a-InGaZnO4 model prepared by cooling at 270 K/ps, H atom (neighbours Ga at 1.66 Å (which has 2 O), In at 2.06 Å (4 O); nearest O at 2.54 and 2.75 Å) at an O vacancy holding one H (charge 0; as H on metal; the missing O was bonded to 1 In, 1 Ga and 1 Zn; nearest metals Ga at 1.3 Å, Zn at 2.2 Å, In at 2.3 Å, In at 3.1 Å and Ga at 3.5 Å); LAK on r2SCAN geometries (remark: not checked against measurements; a learned potential made the glass; it may ionize in a larger cell; this form is never the stable one in HSE06); ¹H a_iso: 205 MHz; ¹H A-tensor principal value (smallest by absolute value): 200 MHz; principal value of A(¹H) with the second-largest magnitude: 203 MHz; principal ¹H hyperfine coupling constant of greatest magnitude: 211 MHz
hexagonal La2O3 in P-3m1, F on O's site next to Ge on La's site, charge +2, on the O site with 6 La at 2.73 Å; DFT-r2SCAN; mean Bader charge on 2 O atoms at 1.8 Å from the defect centre: -1.34 e; mean Bader charge on 2 La atoms at 2.9 Å from the defect centre: 2.13 e; Bader charge of one O atom 3.1 Å from the defect center: -1.34 e; Bader charge of one O atom 3.2 Å from the defect center: -1.38 e; mean Bader charge on 2 La atoms at 3.3 Å from the defect centre: 2.12 e; mean Bader charge on 2 O atoms at 3.4 Å from the defect centre: -1.37 e
non-crystalline In-Zn oxide of metal composition In:Zn = 5:1, O atom (bonded to 2 In and 2 Zn; 2.70 Å from the defect) at interstitial H (charge -1; as a hydroxyl; nearest metals Zn at 2.5 Å, Zn at 2.6 Å, In at 2.7 Å, In at 2.7 Å and In at 2.8 Å); HSE06 on r2SCAN geometries (remark: such values missed their lab check; a learned potential made the glass; it may ionize in a larger cell; metals trap two of the electrons, and in HSE06 such forms are almost never as stable as charge +1); C_Q(¹⁷O): -1.74 MHz
conversion of Ga(OH)2(NHGaF(OH)(H2O))(H2O) into Ga(OH)2(NH2)(H2O) and GaFCl(OH)(H2O) by reaction with HCl in water, solutes in molecular (undissociated) form, 1 M in pure water, implicit solvation only; PBE0-D3(BJ)/SMD//B3LYP-D4 (remark: checked against only a few measurements); reaction free energy at 25 °C: -62.8 kJ/mol
aluminum nitride, Ge_Al-S_N pair, charge -1, spin 1/2, about Cs symmetry, nucleus: N with 4 Al at 1.81 to 2.03 Å, 2.57 Å from the atom with the most spin; r2SCAN on HSE06 geometries (remark: in a test radical the isotropic part was over 25% off the all-electron value); isotropic part of the nitrogen-14 hyperfine tensor: 5.80 MHz; axial part b of the ¹⁴N hyperfine interaction (A∥ = a_iso + 2b): 1.55 MHz
non-crystalline In-Ga oxide of metal composition In:Ga = 1:2, O atom (bonded to 1 In and 2 Ga; 3.73 Å from the defect) at interstitial H (charge -1; as a hydroxyl; nearest metals Ga at 2.4 Å, Ga at 2.5 Å, Ga at 2.8 Å, In at 2.9 Å and In at 3.2 Å); HSE06 on r2SCAN geometries (remark: such values missed their lab check; a learned potential made the glass; metals trap two of the electrons, and in HSE06 such forms are almost never as stable as charge +1; includes a lasting rearrangement of the glass); C_Q(¹⁷O): 5.00 MHz
ZnO (P63mc) with S on 1.39% of the O sites (5.9×10²⁰ cm⁻³), periodic array of neutral dopants, at the undoped r2SCAN lattice, site symmetry 3m; DFT-r2SCAN (remark: not checked against measurements); ⟨dNN⟩ around S: 2.241 Å; d_min(S–NN): 2.237 Å; max. S NN distance: 2.253 Å; off-centre displacement of sulfur: 0.02 Å; mean undoped-host bond length at the substitution site: 1.973 Å
alpha-aluminum oxide, Ga_Al-V_Al pair, charge -2, spin 1/2, about C1 symmetry, nucleus: Ga with 6 O at 1.81 to 2.19 Å, part of the defect, 4.13 Å from the atom with the most spin; DFT-HSE06 (remark: the isotropic part lacks core polarization); A_iso(⁶⁹Ga): -2.32 MHz; anisotropic part (A∥ − a_iso)/2 of the ⁶⁹Ga hyperfine interaction: 0.30 MHz
freestanding (112)-oriented tetragonal ZrO2 (P42/nmc) thin film with a thickness of 8 cation layers, indices based on a 3.6 × 3.6 × 5.2 Å unit cell, F substituted for 3 O per 37 Å² on each face, 2 F per O removed; PBEsol on r2SCAN+rVV10 geometries (remark: not checked against measurements; the bare film is only metastable; it may have no barrier to the lower form; only metastable); E(products) − E(reactants) per O replaced by 2 F when the clean slab reacts with HF and liberates H2O: -2.011 eV
a single S adatom on bare NiSi(010), in the setting Pnma, whose b is the shortest axis; RPBE (remark: not checked against measurements; probably depends on the cell's size; the thin slab distorts; the surface is metastable, as it has a lower form); ΔE_ads from the free atom (negative = exothermic): -4.364 eV
α-cristobalite SiO2(101) slab with single (Q3) silanols at a coverage of 4.9 nm⁻², surface O atom (bonded to H and Si, and to Hf of the adsorbate; level with the adsorbate-free surface's top heavy atom) beside the adsorbed product of the step O-Hf(NEtMe)3* + AcOH → O-Hf(NEtMe)2(OAc)* + HNEtMe (earlier: Hf(NEtMe)4 binds at O-H and loses NEtMe as HNEtMe), coverage 0.61 × 10¹⁴ cm⁻²; HSE06 ΔSCF on r2SCAN+rVV10 geometries (remark: its lab check passed, but had no case like this; the product may have lower forms); O 1s binding energy (referenced to the vacuum level of the adsorbate-free surface, calibrated to one measured line): 538.84 eV; ΔBE(O 1s) vs. the substrate peak: 0.89 eV
C_1 on Ag(100); RPBE (remark: the same calculation in r2SCAN+rVV10 missed its lab check on barriers; the saddle lies beneath the surface); lowest hopping diffusion barrier: 0.675 eV